Simulation summary

D03 Fe3Ge, Fe-site Na (next to 4 Fe and 4 Ge), 1 out of 24 by DFT (r2SCAN) => cell length a 5.808 Å, avg. dopant–NN distance (8 neighbors) 2.643 Å, volumetric strain based on volume per atom 2.938 %